| Compound | Space group | Theory | Calculated band gap Eg [eV] |
|---|---|---|---|
| monoclinic HgBiOS | C2 | HSE | 2.48 |
| monoclinic MgWS₄ | P2/c | PBE0 | 1.10 |
| trigonal BaPbSO₆ | P312 | HISS+SOC | 4.18 |
| tetragonal LiCd₂GaTe₄ | I-42m | HSE | 2.08 |